{"compound": "fluorite-type PtGa2", "method": "GGA-PBE", "density of states within about 0.2 eV of the Fermi level [states/eV per atom]": 0.438, "mean Fermi velocity [10⁵ m/s]": 9.584, "shear modulus (Hill average) [GPa]": 20.10, "Young's modulus (Hill average) [GPa]": 56.83, "elastic constant C11 [GPa]": 126.7, "elastic constant C12 [GPa]": 101.8}